DFT results

Task: estimate the PET-OMat-S (machine-learned potential) result for As1 Sb1 Sc2 (P4/mmm).
Answer: Voigt–Reuss–Hill shear modulus 39.67 GPa, polycrystalline Young's modulus (Hill) 100.6 GPa, elastic stiffness c11 122.2 GPa, elastic stiffness c12 67.74 GPa, elastic stiffness c13 26.11 GPa and elastic stiffness c33 166.2 GPa

Task: estimate the LDA result for C1 In4 S2 Si1 (I$\bar{4}$2m).
Answer: bulk modulus K 71 GPa

Task: estimate the sX-LDA result for a neutral Cr-on-Si antisite in CrSi2 (Fddd) (36-atom cell) (remark: doubtful: the moment doesn't fit the electron count, so bands are partly filled on this k-mesh).
Answer: calculated HOMO-LUMO gap 0.000 eV, total spin magnetic moment of the cell 3.5 μB and largest local spin magnetic moment μ$_{spin}$ 3.882 μB

Q: What does WC give for the $\mathrm{Ni_{Co}}$ defect in Co1 La1 (R$\bar{3}$m) (sublattice concentration 1/14)?
A: The N(E) within ~0.4 eV of E$_F$ is 1.500 states/eV per atom.

Task: estimate the r2SCAN result for the $\mathrm{Sn_{P}}$ defect in As4 Ca3 P2 Sr3 (P$\bar{6}$2m) (sublattice concentration 1/6).
Answer: a-axis length 8.026 Å, c lattice constant 6.119 Å, mean shortest interatomic distance from the doping site 2.636 Å and change in average atomic volume 2.030 %

Task: estimate the rMS-RPBEl result for the $\mathrm{Cd_{Sb}}$ defect (site 2 of 2) in Ca1 Sb1 (P$\bar{6}$2m) (sublattice concentration 1/18) (remark: doubtful: it includes the strain energy of another functional's geometry).
Answer: ΔE$_{sub}$ 0.9 eV

Q: What does LDA give for K2 Ni4 Se3 Te1 (Amm2) (remark: doubtful: it includes the strain energy of another functional's geometry)?
A: The ΔH$_f$ is -0.5 eV per atom.

Task: estimate the PBEsol+DMFT result for Cr1 O3 Sc1(0 0 1) (Pnma) (7.5 Å thick layer) (remark: not the ground state).
Answer: highest long-lived on-site d-electron moment in the paramagnetic (PM) phase 2.878 μB and max. instantaneous d moment 3.027 μB

Task: estimate the PET-OMAD-S (machine-learned potential) result for Mg6Ir2Rh (P-3m1).
Answer: cell volume per atom 16 Å³/atom

Q: What does r2SCAN give for As1 Bi1 Ru1(0 0 1) (P2$_1$/c) (9.0 Å thick layer)?
A: The calculated band gap E$_g$ is 0.0 eV.

Task: estimate the HSE06 result for C1 Ge1 Si2(1 0 0) (C2) (12.0 Å thick layer).
Answer: calculated direct band gap 0.990 eV

Task: estimate the r2SCAN+SOC result for the $\mathrm{Al_{Nb}}$ defect (5-fold site) in tetragonal Nb$_4$N$_3$ (sublattice concentration 1/20) (remark: doubtful: it includes the strain energy of another functional's geometry).
Answer: ΔE$_{sub}$ 0.8 eV